Compound & Space group & System & observed & Functional & Remark & net magnetic moment μ [Bohr magnetons per atom] \\
\hline
Fe2PtPd & Cmmm & at 6 GPa & - & LDA & - & 1.58 \\
hexagonal SbSe₄V & #187 & ferromagnetic (101̄0) planes stacked antiferromagnetically & - & LDA & - & 0.00 \\
bcc cobalt metal & - & - & saturation moment per atom = 1.41 μB (bcc) & AM05 & - & 1.73 \\
cubic intermetallic MnPtNiIn & #216 & - & - & revTPSS & - & 1.08 \\
rhombohedral lithium nickel vanadium oxide (Li₃Ni₃VO₈) & #166 & - & - & PBE+U & - & 0.27 \\
orthorhombic molybdenum chromium oxide (MoCr₃O₈) & #65 & at 6 GPa & - & GGA-PBE & - & 0.67 \\
hexagonal barium manganese sulfide (BaMnS₃) & #194 & ferromagnetic & - & HSE06 & - & 0.60 \\
hexagonal lithium manganese fluoride (LiMnF₃) & #182 & - & - & PBE+U & - & 0.00 \\
monoclinic iron thiophosphate & #12 & -1.2% (001) biaxial strain & - & LDA & not the ground state & 0.00 \\
rhombohedral lithium magnesium manganese oxide (LiMg₂Mn₃O₈) & #160 & - & - & PBE+U & - & 0.71 \\
monoclinic tungsten titanium vanadium oxide (WTiV₂O₈) & #10 & - & - & revPBE & - & 0.28 \\
monoclinic silver copper manganese arsenide (AgCuMn₂As₂) & #6 & uniaxial [100] strain of +0.75% & - & LDA & - & 0.00 \\
Mg7MnAs4 & P-42m & at 1 GPa & - & GGA-PBE & doubtful & 0.24 \\
orthorhombic potassium sodium nickel fluoride (KNaNiF₄) & #42 & at 7.5 GPa & - & r²SCAN & - & 0.00 \\
goethite (FeHO₂) & - & +2% (010) biaxial strain & - & WC & - & 0.00 \\
PdRuSi & P-62m & -1% biaxial strain in the (0001) plane & - & GGA-PBE & - & 0.00 \\